## methylated amorphous SiO2 (a model of SiOCH), with 2.8 Si-CH3 and 1.4 OH per nm², reaction O-H* + SiH2I2 → O-SiHI2* + H2, 1.45 nm² cell, gas at 10 Pa
transition-state theory on optB88-vdW//r2SCAN+rVV10 results
remark: r2SCAN+rVV10 missed its lab check on sticking probabilities; one patch of a glass that a learned potential made; the slab may have a lower form; with estimated vibrations
log10 of the site-normalized net reaction rate in s⁻¹ at 150 °C, with competing channels neglected: -11.2
log10 of the site-normalized net reaction rate in s⁻¹ at 250 °C, with competing channels neglected: -9.4
log10 of the site-normalized net reaction rate in s⁻¹ at 350 °C, with competing channels neglected: -8.2
log10 of the site-normalized net reaction rate in s⁻¹ at 450 °C, with competing channels neglected: -7.3

## (0001)-oriented AlN (uppermost Al sites ¾ NH2, ¼ NH3) with N-bound MoOCl3 left by HCl elimination between MoOCl4 and a surface N-H group, reaction MoOCl3* + H2 → MoHOCl2* + HCl, 1.00 nm² cell, gas at 10 Pa
transition-state theory on r2SCAN+rVV10 results
remark: not checked against measurements; the polar slab has an unscreened field; the precursor's own reaction is doubtful; the reference surface relaxed to a lower form
log10 of the site-normalized net reaction rate in s⁻¹ at 150 °C, with competing channels neglected: -11.0
log10 of the site-normalized net reaction rate in s⁻¹ at 250 °C, with competing channels neglected: -7.8
log10 of the site-normalized net reaction rate in s⁻¹ at 350 °C, with competing channels neglected: -5.7
log10 of the site-normalized net reaction rate in s⁻¹ at 450 °C, with competing channels neglected: -4.3

## clean (100) surface of TiN, reaction [C5H7O2]* + Ru(tmm)(CO)3 → [C5H7O2]Ru(tmm)(CO)2* + CO (Ru(tmm)(CO)3 = tricarbonyl(trimethylenemethane)ruthenium) at a full inhibitor layer of acetylacetone (enol) (bound by Hacac → C5H7O2* + ½ H2; 3.4 per nm²), 1.78 nm² cell, gas at 10 Pa
transition-state theory on optB88-vdW//r2SCAN+rVV10 results
remark: not checked against measurements; from a constrained structure, not a true saddle; its electronic state is in doubt; the final products' energy is unknown; with estimated vibrations
log10 of the site-normalized net reaction rate in s⁻¹ at 150 °C, with competing channels neglected: -58.1
log10 of the site-normalized net reaction rate in s⁻¹ at 250 °C, with competing channels neglected: -47.5
log10 of the site-normalized net reaction rate in s⁻¹ at 350 °C, with competing channels neglected: -40.2

## amorphous Al2O3 with 7.2 OH nm⁻² after the reaction O-H* + MoOCl4 → O-MoOCl3* + HCl, reaction MoOCl3* + H2 → MoHCl3(OH)*, 1.11 nm² cell, gas at 10 Pa
transition-state theory on r2SCAN+rVV10 results
remark: not checked against measurements; one patch of a glass that a learned potential made; the product can fall back, so it assumes a further step that takes 1 s; the slab has a lower form; with estimated vibrations
log10 of the site-normalized net reaction rate in s⁻¹ at 150 °C, with competing channels neglected: -18.7
log10 of the site-normalized net reaction rate in s⁻¹ at 250 °C, with competing channels neglected: -15.2
log10 of the site-normalized net reaction rate in s⁻¹ at 350 °C, with competing channels neglected: -14.5
log10 of the site-normalized net reaction rate in s⁻¹ at 450 °C, with competing channels neglected: -14.2

## β-Si3N4(0001) with 6.0 OH and 6.0 NH per nm², carrying the product of O-H* + Ru(tmm)(CO)3 → O-Ru(CO)3(tmm·H)*, reaction Ru(CO)3(tmm·H)* + H2 → RuH(CO)3* + tmm·H2, 1.50 nm² cell, gas at 10 Pa
transition-state theory on HSE06-D3(BJ)//r2SCAN+rVV10 results
remark: not checked against measurements; the slab has a lower form; with estimated vibrations
log10 of the site-normalized net reaction rate in s⁻¹ at 150 °C, with competing channels neglected: -10.5
log10 of the site-normalized net reaction rate in s⁻¹ at 250 °C, with competing channels neglected: -8.0
log10 of the site-normalized net reaction rate in s⁻¹ at 350 °C, with competing channels neglected: -6.2
log10 of the site-normalized net reaction rate in s⁻¹ at 450 °C, with competing channels neglected: -5.0

## clean (110) facet of Mo, reaction MoCl5 → MoCl4* + Cl* at a full inhibitor layer of thiophene (bound by thiophene → C4H4S*; 2.6 per nm²), less one molecule per cell,, 1.54 nm² cell, gas at 10 Pa
transition-state theory on optB88-vdW//r2SCAN+rVV10 results
remark: not checked against measurements; an upper limit; with estimated vibrations
log10 of the site-normalized net reaction rate in s⁻¹ at 250 °C, with competing channels neglected: 4.1
log10 of the site-normalized net reaction rate in s⁻¹ at 400 °C, with competing channels neglected: 4.1
log10 of the site-normalized net reaction rate in s⁻¹ at 550 °C, with competing channels neglected: 4.0

## amorphous Ta2O5 with 4.7 OH/nm², reaction HfCp2Cl2 → HfC10H10Cl* + Cl* (HfCp2Cl2 = dichlorobis(cyclopentadienyl)hafnium), 1.27 nm² cell, gas at 10 Pa
transition-state theory on ωB97M-V//r2SCAN+rVV10 results
remark: r2SCAN+rVV10 missed its lab check on sticking probabilities; one patch of a glass that a learned potential made; other bonds change too; the product can fall back, so it assumes a further step that takes 1 s; the slab has a lower form; with estimated vibrations
log10 of the site-normalized net reaction rate in s⁻¹ at 150 °C, with competing channels neglected: 2.3
log10 of the site-normalized net reaction rate in s⁻¹ at 250 °C, with competing channels neglected: 1.6
log10 of the site-normalized net reaction rate in s⁻¹ at 350 °C, with competing channels neglected: -0.7
log10 of the site-normalized net reaction rate in s⁻¹ at 450 °C, with competing channels neglected: -2.6

## a-MoO3 with 4.1 OH/nm² (Mo native oxide model), reaction HfI4 → HfI3* + I*, 1.46 nm² cell, gas at 10 Pa
transition-state theory on HSE06-D3(BJ)//r2SCAN+rVV10 results
remark: r2SCAN+rVV10 missed its lab check on sticking probabilities; a higher saddle may lie on the way; includes a rearrangement of the surface; no saddle was found; one patch of a glass that a learned potential made; the path is probably at a poor site; the product can fall back, so it assumes a further step that takes 1 s
log10 of the site-normalized net reaction rate in s⁻¹ at 150 °C, with competing channels neglected: -0.5
log10 of the site-normalized net reaction rate in s⁻¹ at 250 °C, with competing channels neglected: -1.7
log10 of the site-normalized net reaction rate in s⁻¹ at 350 °C, with competing channels neglected: -3.7
log10 of the site-normalized net reaction rate in s⁻¹ at 450 °C, with competing channels neglected: -5.1

## amorphous HfO2 with 6.7 OH per nm², reaction AlMe2(OiPr) → AlMe(OiPr)* + Me* (AlMe2(OiPr) = isopropoxodimethylaluminium), 1.19 nm² cell, gas at 10 Pa
transition-state theory on optB88-vdW//r2SCAN+rVV10 results
remark: r2SCAN+rVV10 missed its lab check on sticking probabilities; includes a rearrangement of the surface; one patch of a glass that a learned potential made; the product can fall back, so it assumes a further step that takes 1 s; with estimated vibrations
log10 of the site-normalized net reaction rate in s⁻¹ at 150 °C, with competing channels neglected: -5.3
log10 of the site-normalized net reaction rate in s⁻¹ at 250 °C, with competing channels neglected: -4.4
log10 of the site-normalized net reaction rate in s⁻¹ at 350 °C, with competing channels neglected: -3.7
log10 of the site-normalized net reaction rate in s⁻¹ at 450 °C, with competing channels neglected: -3.3

## clean (0001) facet of Ru, reaction C5HF6O2* + H2 → Hhfac + H* at a full inhibitor layer of hexafluoroacetylacetone (enol) (bound by Hhfac → C5HO2F6* + ½ H2; 2.5 per nm²), 1.57 nm² cell, gas at 10 Pa
transition-state theory on optB88-vdW//r2SCAN+rVV10 results
remark: r2SCAN+rVV10 missed its lab check on layers' densities and losses; the adsorbed molecule has a nearly broken bond; the loss may only thin the layer; with estimated vibrations
log10 of the site-normalized net reaction rate in s⁻¹ at 150 °C, with competing channels neglected: -7.4
log10 of the site-normalized net reaction rate in s⁻¹ at 250 °C, with competing channels neglected: -4.0
log10 of the site-normalized net reaction rate in s⁻¹ at 350 °C, with competing channels neglected: -1.8
log10 of the site-normalized net reaction rate in s⁻¹ at 450 °C, with competing channels neglected: -0.3

## clean (110) facet of W, reaction Hf(NMe2)4 → C8H23HfN4* + H* (by C-H scission; Hf(NMe2)4 = tetrakis(dimethylamido)hafnium) at a full inhibitor layer of (dimethylamino)trimethylsilane (bound by SiMe3(NMe2) → SiC5H14N* + ½ H2; 2.0 per nm²), less one molecule per cell,, 1.48 nm² cell, gas at 10 Pa
transition-state theory on rev-vdW-DF2//r2SCAN+rVV10 results
remark: not checked against measurements; an unconfirmed saddle; with estimated vibrations
log10 of the site-normalized net reaction rate in s⁻¹ at 150 °C, with competing channels neglected: 4.1
log10 of the site-normalized net reaction rate in s⁻¹ at 250 °C, with competing channels neglected: 4.1
log10 of the site-normalized net reaction rate in s⁻¹ at 350 °C, with competing channels neglected: 4.0

## native oxide of tungsten, modeled as amorphous WO3 with 4.1 OH per nm², reaction O-H* + Mo(C6H6)2 → O-Mo(C6H6)(C6H6·H)*, 1.46 nm² cell, gas at 10 Pa
transition-state theory on r2SCAN+rVV10 results
remark: this method missed its lab check on sticking probabilities; a lower path may exist; a spin crossing wasn't calculated; a structure isn't fully relaxed; an electron probably moves on adsorption; may be too low, as electrons probably enter the slab's coarsely sampled conduction band; one patch of a glass that a learned potential made; the adsorbed molecule is an ion; the path was followed in a higher electronic state; the product can fall back, so it assumes a further step that takes 1 s; with estimated vibrations
log10 of the site-normalized net reaction rate in s⁻¹ at 150 °C, with competing channels neglected: -5.0
log10 of the site-normalized net reaction rate in s⁻¹ at 250 °C, with competing channels neglected: -4.3
log10 of the site-normalized net reaction rate in s⁻¹ at 350 °C, with competing channels neglected: -5.1
log10 of the site-normalized net reaction rate in s⁻¹ at 450 °C, with competing channels neglected: -6.2